{"compound": "SiMe3(NMe2) adsorbed on hydroxylated bixbyite Y2O3(111), with 3.1 bridging OH per nm²", "system": "coverage 0.52 per nm², intact", "method": "r²SCAN+rVV10", "surface deformation energy [eV]": 0.07, "deformation energy of the adsorbate [eV]": 0.13, "adsorbate-surface interaction energy relative to the deformed fragments [eV]": -1.15, "non-local dispersion part of the adsorption energy [eV]": -0.47}